DFT results

| compound | space group | functional | calculated band gap [eV] |
|---|---|---|---|
| Cr3Ti4(PO4)6 | P-1 | HSE06 | 2.7 |
| CdCuO8Pu2 | Cmmm | HSE06 | 2.2 |